When a S substitutional on O (SO) in beta-Ga2O3 (O site of threefold coordination with two octahedrally coordinated Ga neighbors, +2 charge state, S displaced off the site, without scattering by free carriers, defect density 1×10^20 cm^-3) is calculated with HSE06 (partly with r2SCAN force constants) + T-matrix and Boltzmann transport (remark: the same calculation in r2SCAN missed its lab check on dopants that give free carriers; the defect's scattering is probably a little low), the mean phonon-defect scattering rate τ⁻¹ at a frequency of 1.5 THz is 5.2 ns⁻¹, the mean phonon-defect scattering rate τ⁻¹ at a frequency of 2 THz is 24 ns⁻¹, the mean phonon-defect scattering rate τ⁻¹ at a frequency of 3 THz is 99 ns⁻¹, the mean phonon-defect scattering rate τ⁻¹ at a frequency of 4 THz is 130 ns⁻¹ and the mean phonon-defect scattering rate τ⁻¹ at a frequency of 6 THz is 130 ns⁻¹.
We ran HSE06 (partly with r2SCAN force constants) + T-matrix and Boltzmann transport on a Ti substitutional on C (TiC) in 4H-SiC (4H polytype, C(h) site, +1 charge state, 1 unpaired electron, off-site Ti akin to an interstitial adjacent to a vacancy, 1×10^20 cm⁻³ defects, no phonon–carrier scattering) (remark: the same calculation in r2SCAN missed its lab check on dopants that give free carriers; the defect's scattering is probably a little low; leaves out scattering by the defect's spin or reorientation; from a small supercell, whose images affect the defect strongly) and found that its mean phonon-defect scattering rate τ⁻¹ at a frequency of 2 THz is 0.56 ns⁻¹, its mean phonon-defect scattering rate τ⁻¹ at a frequency of 3 THz is 3.6 ns⁻¹, its mean phonon-defect scattering rate τ⁻¹ at a frequency of 4 THz is 20 ns⁻¹, its mean phonon-defect scattering rate τ⁻¹ at a frequency of 6 THz is 130 ns⁻¹, its mean phonon-defect scattering rate τ⁻¹ at a frequency of 8 THz is 230 ns⁻¹ and its mean phonon-defect scattering rate τ⁻¹ at a frequency of 12 THz is 190 ns⁻¹.
We ran r2SCAN + T-matrix and Boltzmann transport on a Sn substitutional on P (SnP) in zinc-blende AlP (space group F-43m) (charge state +1, 2 unpaired electrons, free-carrier scattering neglected, defect concentration 1 × 10²⁰ cm⁻³) (remark: this method missed its lab check on dopants that give free carriers; the defect's scattering is probably a little low; leaves out scattering by the defect's spin or reorientation; rough, as its electronic state depends on the k-points) and found that its mean phonon-defect scattering rate τ⁻¹ at a frequency of 1 THz is 5.1 ns⁻¹, its mean phonon-defect scattering rate τ⁻¹ at a frequency of 1.5 THz is 240 ns⁻¹, its mean phonon-defect scattering rate τ⁻¹ at a frequency of 2 THz is 230 ns⁻¹, its mean phonon-defect scattering rate τ⁻¹ at a frequency of 3 THz is 180 ns⁻¹, its mean phonon-defect scattering rate τ⁻¹ at a frequency of 4 THz is 150 ns⁻¹ and its mean phonon-defect scattering rate τ⁻¹ at a frequency of 6 THz is 160 ns⁻¹.
We ran HSE06 (partly with r2SCAN force constants) + T-matrix and Boltzmann transport on an As substitutional on Zn (AsZn) in rhombohedral zinc indium gallium oxide (ZnInGaO4) (space group R3m) (modeled as ordered, q = +1 defects at 1E20/cm³, no phonon scattering by electrons or holes) (remark: the same calculation in r2SCAN missed its lab check on dopants that give free carriers; the defect's scattering is probably a little low; the real, disordered material conducts heat much less well) and found that its mean phonon-defect scattering rate τ⁻¹ at a frequency of 0.5 THz is 0.094 ns⁻¹ and its mean phonon-defect scattering rate τ⁻¹ at a frequency of 1 THz is 2.4 ns⁻¹.
When interstitial C in zinc-blende GeSi (space group F-43m) (ordered model, charge +1, 1 unpaired electron, no free-carrier scattering, 1e20 defects/cm³) is calculated with HSE06 (partly with r2SCAN force constants) + T-matrix and Boltzmann transport (remark: the same calculation in r2SCAN missed its lab check on dopants that give free carriers; leaves out scattering by the defect's spin or reorientation; from a small supercell, whose images affect the defect strongly; the real, disordered material conducts heat much less well), the mean phonon-defect scattering rate τ⁻¹ at a frequency of 0.5 THz is 0.035 ns⁻¹, the mean phonon-defect scattering rate τ⁻¹ at a frequency of 1 THz is 0.72 ns⁻¹, the mean phonon-defect scattering rate τ⁻¹ at a frequency of 1.5 THz is 7.4 ns⁻¹, the mean phonon-defect scattering rate τ⁻¹ at a frequency of 2 THz is 94 ns⁻¹, the mean phonon-defect scattering rate τ⁻¹ at a frequency of 3 THz is 70 ns⁻¹ and the mean phonon-defect scattering rate τ⁻¹ at a frequency of 4 THz is 56 ns⁻¹.
We ran r2SCAN + T-matrix and Boltzmann transport on Mg at a substitutional site (MgC) in cubic diamond (C) (1×10^20 uncharged defects per cm³, each with 2 unpaired electrons) (remark: this method missed its lab check; leaves out scattering by the defect's spin or reorientation; rough, as its spin state depends on the k-points; rough, as a distortion around the defect is nearly unstable; sensitive to a small gap between the defect's levels) and found that its mean phonon-defect scattering rate τ⁻¹ at a frequency of 4 THz is 380 ns⁻¹, its mean phonon-defect scattering rate τ⁻¹ at a frequency of 6 THz is 31 ns⁻¹, its mean phonon-defect scattering rate τ⁻¹ at a frequency of 8 THz is 230 ns⁻¹, its mean phonon-defect scattering rate τ⁻¹ at a frequency of 12 THz is 280 ns⁻¹, its mean phonon-defect scattering rate τ⁻¹ at a frequency of 16 THz is 240 ns⁻¹ and its mean phonon-defect scattering rate τ⁻¹ at a frequency of 24 THz is 170 ns⁻¹.
We ran r2SCAN + T-matrix and Boltzmann transport on a B substitutional on O (BO) in wurtzite BeO (charge -3, defect conc. 1E20 cm-3, w/o free-carrier scattering) (remark: this method missed its lab check on dopants that give free carriers; the defect's scattering is probably a little low) and found that its mean phonon-defect scattering rate τ⁻¹ at a frequency of 3 THz is 1.6 ns⁻¹, its mean phonon-defect scattering rate τ⁻¹ at a frequency of 4 THz is 6.1 ns⁻¹, its mean phonon-defect scattering rate τ⁻¹ at a frequency of 6 THz is 120 ns⁻¹, its mean phonon-defect scattering rate τ⁻¹ at a frequency of 8 THz is 110 ns⁻¹, its mean phonon-defect scattering rate τ⁻¹ at a frequency of 12 THz is 230 ns⁻¹ and its mean phonon-defect scattering rate τ⁻¹ at a frequency of 16 THz is 270 ns⁻¹.